DFT results

amorphous InGaZnO4, O atom (bonded to 2 Ga and 1 Zn; 3.87 Å from the defect) at interstitial H (charge -1; as H on metal; nearest metals Zn at 1.7 Å, Zn at 1.7 Å, Ga at 2.8 Å, Zn at 3.4 Å and Ga at 3.5 Å); DFT (r2SCAN) (remark: such values missed their lab check; a learned potential made the glass; usually not the lowest form at this charge; includes a lasting rearrangement of the glass); quadrupole coupling C_Q of ¹⁷O 5.13 MHz; field-gradient asymmetry η 0.12